DFT results

crystal	symmetry	theory	remark	result
Cs2NbVBr6	P-3m1	r²SCAN+U+rVV10	-	largest atomic moment 2.48 μB; magnetisation 0.00 T
Mn3TiO6	R3	r²SCAN+U	-	largest atomic moment 4.12 μB; magnetisation 0.33 T; lead of parallel spins over the best other order -22.7 meV per magnetic atom
Mn₂Be₃Si	P6₃/mmc	r2SCAN	-	largest atomic moment 2.32 μB; magnetisation 0.86 T; size of the spin polarisation at Fermi level 23 %; lead of parallel spins over the best other order 48 meV per magnetic atom
Yb₅Ge₃	P6₃/mcm	r2SCAN	the magnetic order is undecided	largest atomic moment 0.34 μB; magnetisation 0.10 T; size of the spin polarisation at Fermi level 94 %; lead of parallel spins over the best other order -1 meV per magnetic atom
KRuO3	R-3	PBE	-	largest atomic moment 0.99 μB; magnetisation 0.00 T; lead of parallel spins over the best other order -27 meV per magnetic atom
GdRuB₂	Pnma	r2SCAN	-	largest atomic moment 6.98 μB; magnetisation 1.53 T; size of the spin polarisation at Fermi level 15 %; lead of parallel spins over the best other order 17 meV per magnetic atom
kroehnkite Na₂Cu(SO₄)₂·2H₂O	-	r2SCAN	the magnetic order is undecided	largest atomic moment 0.73 μB; magnetisation 0.06 T; lead of parallel spins over the best other order 0.0 meV per magnetic atom
CoF4	C2/c	r²SCAN+U	-	largest atomic moment 2.26 μB; magnetisation 0.00 T
Na2MnO2	Immm	r²SCANh	-	largest atomic moment 2.73 μB; magnetisation 0.00 T; lead of parallel spins over the best other order -75 meV per magnetic atom
Na₂Bi₂V₃F₁₇	P1̄	r²SCAN+rVV10	-	largest atomic moment 1.52 μB; magnetisation 0.00 T
YNiMnO₄	P2₁	r²SCAN+U+rVV10	-	largest atomic moment 3.28 μB; magnetisation 0.31 T; lead of parallel spins over the best other order -12 meV per magnetic atom
β-CrO(OH)	Pmn2₁	r2SCAN	-	largest atomic moment 2.38 μB; magnetisation 0.00 T; lead of parallel spins over the best other order -13 meV per magnetic atom
RhF7	Imm2	r2SCAN	-	largest atomic moment 0.85 μB; magnetisation 0.00 T; lead of parallel spins over the best other order -7 meV per magnetic atom
Mn₇O₁₂	C2/m	r2SCAN	-	largest atomic moment 3.82 μB; magnetisation 0.28 T; lead of parallel spins over the best other order -62 meV per magnetic atom
LiCr₂F₆	Cccm	r²SCAN+U	-	largest atomic moment 2.91 μB; magnetisation 0.00 T; lead of parallel spins over the best other order -71 meV per magnetic atom
CaVP2Se6	R3	r²SCAN+rVV10	the magnetic order is undecided	largest atomic moment 2.41 μB; magnetisation 0.14 T; lead of parallel spins over the best other order 0.0 meV per magnetic atom